Simulation summary

When GeIrRb [#129] is calculated with vdW-DF3-opt2, the magnetic moment per atom is 0.00 Bohr magnetons per atom.
When LiLuTl₂ [#123] is calculated with PBEsol, the ω_log is 7.4 meV, the clean-limit London penetration depth is 42 nm, the coherence length ξ of the defect-free superconductor is 4193 nm and the twice the first moment of the Eliashberg function α²F(ω) is 52 meV².
When defect chalcopyrite Ga₂HgTe₄ is calculated with DD-r2SCANH with spin-orbit coupling, the DD-r²SCANH Eg(min. direct) − Eg(fundamental) is 0.00 eV.
We ran r2SCAN+rVV10 on Ba₃NaSbSn [#31] and found that its mass per unit volume is 4.72 g/cc, its E_compound − E_competing phases is 33 meV per atom and its atomization energy per atom is 3.24 eV atom⁻¹.